First-principles data

GGA-PBEsol gives a neutral vacancy on the Nb sublattice (V$_{Nb}$) (site 4 of 5) in tantalum niobium phosphide TaNb$_{7}$P$_{8}$ in #38 (32-atom supercell, elemental reference states) an E$_{f}$ of 4.75 eV.
r²SCAN gives a neutral In-on-Sb antisite (In$_{Sb}$) (site 2 of 4) in InGa$_{4}$PSb$_{4}$ in #160 (30-atom supercell, elemental reference states) an E$_{f}$ of 1.43 eV.
r²SCAN+D3(BJ)-ATM predicts that a neutral vacancy on the F sublattice (V$_{F}$) (site 1 of 2) in Sr$_{6}$N$_{2}$OF$_{3}$ in #12 (36-atom supercell, elemental reference states) (remark: doubtful: it includes the strain energy of another functional's geometry) has an E$_{f}$ of 5.77 eV.
HSE gives a neutral Ti-on-Al antisite (Ti$_{Al}$) in titanium aluminum antimonide Ti$_{5}$AlSb$_{2}$ in #15 (32-atom supercell, elemental reference states) (remark: doubtful: it includes the strain energy of another functional's geometry) an E$_{f}$ of 2.13 eV.
OFR2 gives a neutral vacancy on the Ga sublattice (V$_{Ga}$) (site 4 of 5) in InGa$_{5}$P$_{2}$As$_{4}$ in #8 (36-atom supercell, elemental reference states) (remark: doubtful: it includes the strain energy of another functional's geometry) an E$_{f}$ of 3.53 eV.
GGA-PBEsol predicts that a neutral Ga-on-In antisite (Ga$_{In}$) (next to 1 Ga, 2 Se and 1 Te) in a sheet of In$_{2}$Ga$_{4}$Te$_{5}$Se (36-atom supercell, elemental reference states) has an E$_{f}$ of -0.13 eV.
HSE gives a neutral In vacancy (site 3 of 4) in In7As5Sb2 in Immm (28-atom cell, from the pure elements) (remark: doubtful: it includes the strain energy of another functional's geometry) an E$_{f}$ of 1.78 eV.
r²SCAN+D3(BJ)-ATM predicts that a neutral vacancy on the Cl sublattice (V$_{Cl}$) in ScHCl in #166 (24-atom supercell, elemental reference states) (remark: doubtful: it includes the strain energy of another functional's geometry) has an E$_{f}$ of 4.61 eV.
GGA-PBEsol gives a neutral vacancy on the Cu sublattice (V$_{Cu}$) (site 1 of 3) in intermetallic Sr$_{2}$LaCu$_{9}$ in #12 (36-atom supercell, elemental reference states) an E$_{f}$ of 0.77 eV.
HSE gives a neutral P-on-Fe antisite (P$_{Fe}$) in tantalum iron phosphide Ta$_{4}$FeP in #124 (24-atom supercell, elemental reference states) (remark: doubtful: it includes the strain energy of another functional's geometry) an E$_{f}$ of -4.02 eV.
GGA-PBEsol predicts that neutral interstitial Cu (Cu$_{i}$) in potassium actinium bismuth selenide K$_{2}$AcBiSe$_{4}$ in #10 (32-atom supercell, elemental reference states) has an E$_{f}$ of 1.32 eV.
MACE-MPA-0 (machine-learned potential) gives a neutral C vacancy (next to 2 Ti and 4 V) in TiVC in I-4m2 (30-atom cell, from the pure elements) an E$_{f}$ of 1.79 eV.
HSE gives a neutral As-on-In antisite (site 1 of 3) in In5Al2As7 in I-4m2 (28-atom cell, from the pure elements) (remark: doubtful: it includes the strain energy of another functional's geometry) an E$_{f}$ of 2.15 eV.
GGA-PBEsol gives a neutral vacancy on the Cr sublattice (V$_{Cr}$) in intermetallic CrFeCo$_{2}$ in #123 (32-atom supercell, elemental reference states) (remark: doubtful) an E$_{f}$ of 2.26 eV.
BLYP gives a neutral N interstitial in HfPd9Bi2 in P4/mmm (24-atom cell, from the pure elements) (remark: doubtful: it includes the strain energy of another functional's geometry) an E$_{f}$ of 2.05 eV.
optB88-vdW gives a neutral vacancy on the Ti sublattice (V$_{Ti}$) in intermetallic MgZr$_{3}$Ti$_{2}$ in #123 (24-atom supercell, elemental reference states) (remark: doubtful: it includes the strain energy of another functional's geometry) an E$_{f}$ of 2.07 eV.